Simulation summary

Task: estimate the N12 result for the (010) face of orthorhombic Pd₄Ni₂Ge₂Si (space group Amm2) (16.3 Å film).
Answer: work function 4.3 eV

Q: What does DFT (LDA) give for the (001) face of tetragonal CaScSb (space group I4/mmm) (16.0 Å film)?
A: The work function is 2.3 eV.

Task: estimate the hybrid DFT (HSE06) result for the (11-20) face of hexagonal BaIr (space group P6₃/mmc) (5.3 Å film) (remark: doubtful).
Answer: work function 1.6 eV

Q: What does r2SCAN+rVV10 give for the (10-10) surface of NiIn6Bi2 (space group P-62m) (13.8 Å film)?
A: The work function is 4.3 eV.